{"compound": "trigonal Ta10Ga6N", "space_group": "P-31m", "system": "Al_Ga, 1 out of 12", "method": "GGA-PBEsol", "substitutional energy [eV]": 0.25}
{"compound": "monoclinic Ga2AlB2As5", "space_group": "Cm", "system": "C_B (site 1 of 2), 1 out of 12", "method": "LDA", "remark": "doubtful: it includes the strain energy of another functional's geometry", "substitutional energy [eV]": 2.96}
{"compound": "monoclinic Ba2V3O9", "space_group": "P2_1", "system": "La_Ba (10-fold site), 1 out of 4", "method": "HSE", "remark": "doubtful: it includes the strain energy of another functional's geometry", "substitutional energy [eV]": -1.39}
{"compound": "W2MoN3", "space_group": "P-6m2", "system": "B substituting for N (next to 6 W), 1 in 12", "method": "MACE-MPA-0 (machine-learned potential)", "substitutional energy [eV]": 0.85}
{"compound": "trigonal Pt3Ni2CuAl9", "space_group": "P3m1", "system": "Ga_Pt (site 1 of 3), 1 out of 9", "method": "MACE-MPA-0 (machine-learned potential)", "substitutional energy [eV]": 2.65}
{"compound": "triclinic PbSnSe2", "space_group": "P-1", "system": "Bi_Se (next to 2 Pb and 4 Sn), 1 out of 12", "method": "PET-MAD-S 1.6 (machine-learned potential)", "substitutional energy [eV]": 1.59}
{"compound": "monoclinic ScRh2PtB", "space_group": "P2/m", "system": "Zn_Pt, 1 out of 6", "method": "PET-OMAD-S (machine-learned potential)", "substitutional energy [eV]": 1.41}
{"compound": "tetragonal Hf2CuAs4", "space_group": "P-4m2", "system": "Ag_Cu, 1 out of 4", "method": "r²SCAN", "substitutional energy [eV]": 0.62}
{"compound": "tetragonal Co2ZrSi2", "space_group": "I4/mmm", "system": "Mo_Co, 1 out of 10", "method": "MACE-MPA-0 (machine-learned potential)", "substitutional energy [eV]": 1.85}
{"compound": "monoclinic Hf2Sn2S5Se3", "space_group": "Pm", "system": "Cl_S (site 2 of 5), 1 out of 10", "method": "LDA", "remark": "doubtful: it includes the strain energy of another functional's geometry", "substitutional energy [eV]": -0.39}
{"compound": "ZrMo2O8", "space_group": "C2/m", "system": "Ta substituting for Zr, 1 in 4", "method": "HSE", "remark": "doubtful: it includes the strain energy of another functional's geometry", "substitutional energy [eV]": 2.65}
{"compound": "stannite-type Cu2CdSiTe4", "system": "Se_Te, 1 out of 16", "method": "LDA", "remark": "doubtful: it includes the strain energy of another functional's geometry", "substitutional energy [eV]": -0.34}